DFT results

Task: estimate the r2SCAN on HSE06 geometries result for a lithium–germanium defect pair (Li_Ga–Ge_Ga) in wurtzite gallium nitride (charge +1, spin 1, about C1 symmetry, nucleus: Ga with 4 N at 1.93 to 1.95 Å, 3.88 Å from the atom with the most spin) (remark: the isotropic part lacks core polarization; in a test radical the isotropic part was over 25% off the all-electron value).
Answer: isotropic ⁶⁹Ga hyperfine coupling a -53.7 MHz and axial ⁶⁹Ga hyperfine coupling b (A∥ = a + 2b) 1.20 MHz

Task: estimate the hybrid DFT (HSE06) result for a vacancy–tellurium defect pair (Va_Ga–Te_P) in zincblende gallium phosphide (No. 216) (charge +1, spin 3/2, about C3v symmetry, nucleus: Ga with 4 P at 2.35 to 2.36 Å, 2.35 Å from the atom with the most spin, mean of 6 alike) (remark: the ground state is unsure; the isotropic part lacks core polarization).
Answer: isotropic ⁶⁹Ga hyperfine coupling a -21.1 MHz and axial ⁶⁹Ga hyperfine coupling b (A∥ = a + 2b) 0.99 MHz